Calculated properties

crystal, symmetry, functional, result
LiFeP2O7, P21, r²SCAN+U, Fe 3d orbital occupancy per atom 5.6; DOS-weighted average of E − E_VBM over occupied Fe 3d states -5.63 eV; P 3p orbital occupancy per atom 1.1; DOS-weighted average of E − E_VBM over occupied P 3p states -5.22 eV; O 2p orbital occupancy per atom 5.1; DOS-weighted average of E − E_VBM over occupied O 2p states -2.84 eV
BaSn2Bi2, R-3m, r²SCAN+rVV10, Ba 5p orbital occupancy per atom 6.0; centre of gravity of the occupied Ba 5p states with respect to the Fermi energy -14.45 eV; Sn 5s orbital occupancy per atom 1.7; centre of gravity of the occupied Sn 5s states with respect to the Fermi energy -6.85 eV; Sn 5p orbital occupancy per atom 2.3; Bi 6s orbital occupancy per atom 1.8
La4Ni, I4/m, r2SCAN, La 5d orbital occupancy per atom 2.3; centre of gravity of the occupied La 5d states with respect to the Fermi energy -1.25 eV; La 4f orbital occupancy per atom 0.1; centre of gravity of the occupied La 4f states with respect to the Fermi energy -1.00 eV; Ni 3d orbital occupancy per atom 8.8; centre of gravity of the occupied Ni 3d states with respect to the Fermi energy -1.84 eV
La2AuAlTe5, Cmc21, r²SCAN+rVV10, La 5d orbital occupancy per atom 1.9; La 4f orbital occupancy per atom 0.2; DOS-weighted average of E − E_VBM over occupied La 4f states -1.64 eV; Au 5d orbital occupancy per atom 9.7; DOS-weighted average of E − E_VBM over occupied Au 5d states -4.53 eV; Al 3p orbital occupancy per atom 1.9
Fr2LiMnH6, P-3m1, r2SCAN, Mn 3d orbital occupancy per atom 5.8; DOS-weighted average of E − E_VBM over occupied Mn 3d states -2.44 eV; H 1s orbital occupancy per atom 1.4; DOS-weighted average of E − E_VBM over occupied H 1s states -3.67 eV
FeBr2·4H2O, P21/c, r²SCAN+U+rVV10, Fe 3d orbital occupancy per atom 6.2; DOS-weighted average of E − E_VBM over occupied Fe 3d states -3.18 eV; O 2p orbital occupancy per atom 5.0; DOS-weighted average of E − E_VBM over occupied O 2p states -5.76 eV; H 1s orbital occupancy per atom 0.4; DOS-weighted average of E − E_VBM over occupied H 1s states -8.34 eV
L12 Zr3In, -, r2SCAN, Zr 4d orbital occupancy per atom 3.1; centre of gravity of the occupied Zr 4d states with respect to the Fermi energy -1.41 eV; In 5s orbital occupancy per atom 1.1; centre of gravity of the occupied In 5s states with respect to the Fermi energy -6.29 eV; In 5p orbital occupancy per atom 2.5; centre of gravity of the occupied In 5p states with respect to the Fermi energy -2.32 eV
Ba2PdAg, Fm-3m, r2SCAN, Ba 5p orbital occupancy per atom 6.0; centre of gravity of the occupied Ba 5p states with respect to the Fermi energy -14.25 eV; Pd 4d orbital occupancy per atom 9.7; centre of gravity of the occupied Pd 4d states with respect to the Fermi energy -2.52 eV; Ag 4d orbital occupancy per atom 9.9; centre of gravity of the occupied Ag 4d states with respect to the Fermi energy -5.14 eV
Cs12NbIn6As9, P-1, r²SCAN+rVV10, In 5p orbital occupancy per atom 1.9; As 4s orbital occupancy per atom 1.7; DOS-weighted average of E − E_VBM over occupied As 4s states -10.10 eV; As 4p orbital occupancy per atom 4.1; DOS-weighted average of E − E_VBM over occupied As 4p states -1.89 eV
KZnInCl4, P21/m, r²SCAN+rVV10, In 5p orbital occupancy per atom 0.7; Cl 3p orbital occupancy per atom 5.6; DOS-weighted average of E − E_VBM over occupied Cl 3p states -2.34 eV
Rb2CeI6, P21/c, r²SCAN+rVV10, Rb 4p orbital occupancy per atom 6.0; DOS-weighted average of E − E_VBM over occupied Rb 4p states -9.71 eV; Ce 5d orbital occupancy per atom 2.1; Ce 4f orbital occupancy per atom 1.1; DOS-weighted average of E − E_VBM over occupied Ce 4f states -0.46 eV; I 5p orbital occupancy per atom 5.3
FeTi2O2(PO4)2, P21/c, r²SCAN+U, O 2p orbital occupancy per atom 5.0; DOS-weighted average of E − E_VBM over occupied O 2p states -4.48 eV